Calculated properties

r2SCAN+rVV10 run on atomic Br adsorbed on Ir(111), with a quarter layer of O in fcc hollows (2×2), coverage 0.98 per nm² finished: shortest bond from adsorbate Br to surface Ir = 2.43 Å